DFT results

Compound; Space group; System; Functional; Remark; Result
Al₂Pt₃La; Cmcm, orthorhombic; -; rev-vdW-DF2; -; electronic density of states near the Fermi level (within about 0.4 eV) 0.449 states/eV per atom
InRh₄TiMg₂; P4/mmm, tetragonal; substitutional Sn impurity at the In site, 1 out of 4; optB88-vdW; doubtful: it includes the strain energy of another functional's geometry; substitution energy E_sub 0.4 eV